Simulation summary

Formula & Symmetry & Method & Volume per atom [Å^3/atom] \\
\hline
ordered Ga$_{0.75}$Al$_{0.25}$Sb & Cm & GGA-PBE & 30.0 \\
CsK3Cl4 & Im-3m & r²SCAN & 29.5 \\